Calculations on Rb₂Li₂ThO₄ (#12) (+2.25% biaxial (010) strain at constant perpendicular cell length) with DFT (r2SCAN) yield a lowest Γ-point phonon frequency excluding acoustic modes (imaginary reported as negative) of 37.11 cm-1, a relative permittivity ε_r (electronic contribution, averaged over directions) of 3.166 and a direction-averaged n(0) of 1.779.

Calculations on CoPt₄ (#87) with DFT (PBEsol) yield a lowest Γ-point phonon frequency excluding acoustic modes (imaginary reported as negative) of 106.2 cm-1.

Calculations on Sc4InGaN2 (P-6m2) with DFT (PBEsol) yield a lowest Γ-point phonon frequency excluding acoustic modes (imaginary reported as negative) of 71.58 cm-1, a basal-plane ρ_e-ph at 300 K of 22.93 micro-ohm cm, a λ_ep of 0.643 and an electron mean free path at 300 K of 4.672 nm.

Calculations on Co₂Zn₂Ge (#164) with DFT (r2SCAN) yield a lowest Γ-point phonon frequency excluding acoustic modes (imaginary reported as negative) of 116.6 cm-1.

Calculations on CsLiSnF₆ (#149) with SevenNet-0 (machine-learned potential) yield a lowest Γ-point phonon frequency excluding acoustic modes (imaginary reported as negative) of 45.83 cm-1.

With PET-OMat-S (machine-learned potential), we obtain for fluorite-type CrO₂ a lowest Γ-point phonon frequency excluding acoustic modes (imaginary reported as negative) of 408.7 cm-1.

With HISS, we obtain for VSb2 (I4/mcm) (-2% biaxial strain in the (110) plane) a lowest Γ-point phonon frequency excluding acoustic modes (imaginary reported as negative) of 127.8 cm-1.

With PET-OMat-S (machine-learned potential), we obtain for Ca₂La₄CoNi₃ (#8) a lowest Γ-point phonon frequency excluding acoustic modes (imaginary reported as negative) of 51.19 cm-1.

Calculations on RbCd₄P₂As (#123) with PET-OMat-S (machine-learned potential) yield a lowest Γ-point phonon frequency excluding acoustic modes (imaginary reported as negative) of 29.06 cm-1.

With PET-OMAD-S (machine-learned potential), we obtain for ordered In₀.₅Ga₀.₅N (#156) (uniaxial strain ∥ [0001]: -1%) a lowest Γ-point phonon frequency excluding acoustic modes (imaginary reported as negative) of 101.5 cm-1.

Calculations on GeTe2 (Pbcn) (+6.75% shear strain between [100] and [001]) with DFT (r2SCAN) yield a lowest Γ-point phonon frequency excluding acoustic modes (imaginary reported as negative) of -34.52 cm-1.

With PET-MAD-S 1.6 (machine-learned potential), we obtain for BaZnSi₃ (#119) a lowest Γ-point phonon frequency excluding acoustic modes (imaginary reported as negative) of 113.1 cm-1.